Calculated properties

Pt8Cr2V (space group Immm), (001) slab, 11.5 Å thick by r2SCAN+rVV10 → density of states within about 0.2 eV of the Fermi level 0.729 states/eV per atom, spin polarisation near the Fermi level 40.88 %, largest spin moment on one atom 3.381 μB
Li2S (lithium sulfide) (space group Pnma), (010) slab, 7.5 Å thick by PBEsol → electron affinity 1.75 eV
ordered WSe0.5Te1.5 (space group P2/m), isolated sheet, 2-layer by HSE06 → calculated band gap 1.42 eV
PtTl2Cl4Br2 (space group I4/mmm), (101) slab, 17.1 Å thick by HSE06 → electron affinity 4.77 eV